Simulation summary

Compound	System	Theory	Remark	Result
interstitial O in amorphous In2O3	mean over sites	HSE06 (relaxed in HSE06) + transition-state theory with r2SCAN prefactors	a learned potential made the glass; not checked against measurements; it may sooner change its charge at most sites; a lower hop is often missed	log10 of the lowest-barrier hop rate per second, charge 0, O-O bond passing to another pair of O, at 100 °C -5.2; log10 of the lowest-barrier hop rate per second, charge 0, O-O bond passing to another pair of O, at 250 °C 0.0; log10 of the lowest-barrier hop rate per second, charge 0, O-O bond passing to another pair of O, at 400 °C 2.9
O-vacancy defect in a-In-Sn-Zn-O of metal composition In:Sn:Zn = 4:1:1 (atomic)	avg. over sites	HSE06 + transition-state theory with r2SCAN prefactors	a learned potential made the glass; not checked against measurements; leaves out hops that are too fast for the theory, which lowers the mean	log10 of the vacancy hop rate (s⁻¹), lowest-barrier hop, charge state +2, 100 °C 3.7; log10 of the vacancy hop rate (s⁻¹), lowest-barrier hop, charge state +2, 250 °C 6.4; log10 of the vacancy hop rate (s⁻¹), lowest-barrier hop, charge state +2, 400 °C 7.9
an O vacancy holding two H in amorphous In-Ga-Zn oxide (In:Ga:Zn = 2:1:1)	mean over sites	DD-PBE0 + transition-state theory with r2SCAN prefactors	a learned potential made the glass; not checked against measurements; a larger cell would probably lower r2SCAN's barrier at some sites	decimal logarithm of the per-second rate of the lowest-barrier step from two metal-bonded H to H2 at 100 °C, charge 0 -5.3; decimal logarithm of the per-second rate of the lowest-barrier step from two metal-bonded H to H2 at 250 °C, charge 0 0.1
O_i in a-InGaZnO4 (quench rate 3 K/ps)	avg. over sites	HISS + transition-state theory with r2SCAN prefactors	a learned potential made the glass; not checked against measurements; it may sooner change its charge at most sites; a lower hop is often missed	log10 of the lowest-barrier hop rate per second, charge 0, O-O bond passing to another pair of O, at 100 °C -8.8; log10 of the lowest-barrier hop rate per second, charge 0, O-O bond passing to another pair of O, at 250 °C -2.5; log10 of the lowest-barrier hop rate per second, charge 0, O-O bond passing to another pair of O, at 400 °C 1.0
hydrogen interstitial defect in a-In-Al-O, In/Al = 2/1	avg. over sites	DD-PBE0 + transition-state theory with r2SCAN prefactors	a learned potential made the glass; not checked against measurements	common logarithm of the proton jump frequency in s⁻¹ from one O to another over the lowest barrier, charge state +1, at 100 °C 4.1; common logarithm of the proton jump frequency in s⁻¹ from one O to another over the lowest barrier, charge state +1, at 250 °C 6.5; common logarithm of the proton jump frequency in s⁻¹ from one O to another over the lowest barrier, charge state +1, at 400 °C 7.9
two H sitting in one O vacancy of amorphous In-Ga-Zn oxide having In:Ga:Zn = 1:1:4	avg. over sites	HSE06 (relaxed in HSE06) + transition-state theory with r2SCAN prefactors	a learned potential made the glass; not checked against measurements	log10 rate constant (s⁻¹) for the lowest-barrier conversion of two metal-bound H into one metal-bound H and a hydroxyl, q = 0, T = 100 °C -6.2; log10 rate constant (s⁻¹) for the lowest-barrier conversion of two metal-bound H into one metal-bound H and a hydroxyl, q = 0, T = 250 °C -0.8; log10 rate constant (s⁻¹) for the lowest-barrier conversion of two metal-bound H into one metal-bound H and a hydroxyl, q = 0, T = 400 °C 2.3